Simulation summary

Crystal & Space group & Theory & Result \\
\hline
In1 Pd1 Ti1 Zn1 & F-43m, cubic & r2SCAN & reflectivity for light of wavelength 450 nm 39 %; reflectivity for light of wavelength 550 nm 41 %; reflectivity for light of wavelength 633 nm 44 %; reflectivity for light of wavelength 650 nm 46 % \\
Cs2 O8 P2 Ti1 & P212121, orthorhombic & r2SCAN shifted to the HSE06 gap & refractive index at 589 nm for light polarized along a 1.61; refractive index along the b axis at 589 nm 1.62; c-axis refractive index at 589 nm 1.67 \\
Br6 Hg7 P4 Sn1 & P213, cubic & r2SCAN+rVV10 & mean Hg Bader volume 25.6 Å³; mean Sn Bader volume 23.4 Å³; mean P Bader volume 20.3 Å³; mean Br Bader volume 34.7 Å³ \\
Cl2 I1 Ti1 & Amm2, orthorhombic & r2SCAN+U+rVV10 shifted to the HSE06 gap & static index of refraction (electronic only) 2.06; high-frequency dielectric constant 4.25; refractive index n (λ = 589 nm) 2.20; Δn (long-wavelength limit) 0.189; 589 nm birefringence 0.254; photon energy at which the direct absorption coefficient reaches 1 μm⁻¹ 2.43 eV \\
C7H16NPSi & P21/m, monoclinic & r2SCAN+rVV10 & EFG Vzz (N) -6.97 ×10²¹ V/m²; (Vxx − Vyy)/Vzz at the N site 0.65; absolute value of eQV_zz/h at the nitrogen nucleus 3.45 MHz; highest N NQR frequency 3.14 MHz; EFG Vzz (Si) 5.79 ×10²¹ V/m²; (Vxx − Vyy)/Vzz at the Si site 0.03 \\
Nb5 W4 & I4/mmm, tetragonal & r2SCAN & modulus of rigidity (G) 68.9 GPa; elastic modulus 188 GPa; Poisson's coefficient ν 0.36; D_calc 13.1 g cm⁻³; bulk modulus of elasticity 229 GPa; universal anisotropic index 0.50 \\
Au1 Rh2 S4 & Fd-3m, cubic & r2SCAN & closest Rh–S contact distance 2.37 angstrom; closest Au–S contact distance 2.43 angstrom \\
Ni3Ir & P63/mmc & r2SCAN & reflectivity for light of wavelength 450 nm 67 %; reflectivity for light of wavelength 550 nm 66 %; reflectivity for light of wavelength 633 nm 68 %; reflectivity for light of wavelength 650 nm 68 % \\